Simulation summary

* alpha-Al2O3, substitutional C impurity at the Al site complexed with a substitutional C impurity at the Al site, charge +2, atom: Al with 6 O at 1.79 to 2.26 Å, 3.1 Å from the defect: PBEsol ΔSCF on r²SCAN geometries (remark: such values missed their lab check, which had only other elements) ΔEB(Al 2p) relative to the perfect crystal 0.79 eV
* AlN, substitutional C impurity at the N site complexed with a substitutional Ge impurity at the Al site, charge 0, atom: Al with 3 N at 1.90 to 1.91 Å and 1 C at 1.92 Å, 1.9 Å from the defect: HSE06 ΔSCF on r²SCAN geometries (remark: such values missed their lab check, which had only other elements) ΔEB(Al 2p) relative to the perfect crystal -0.63 eV